Calculated properties

Calculations on substitutional defect Ag_Se in an unsupported 2H-WSe₂ sheet one monolayer thick with r2SCAN+rVV10 (remark: a lower bound, as the guest's own compounds aren't counted; not checked against measurements) yield a formation energy of the neutral defect under W-rich conditions, with μ_Ag referenced to fcc Ag of 2.80 eV and a formation energy of the neutral defect under Se-rich conditions, with μ_Ag referenced to fcc Ag of 3.61 eV.
Calculations on WS₂ (2H, freestanding monolayer, 2% biaxial tension) with Nb in place of one W atom with r2SCAN+rVV10 (remark: not checked against measurements) yield a neutral formation energy from bcc Nb and bcc W of -0.99 eV.
With rev-vdW-DF2, we obtain for substitutional defect F_S in an unsupported 2H-MoS₂ sheet one monolayer thick (remark: not checked against measurements) an E_f(q=0), references F₂ gas and α-S of -0.40 eV.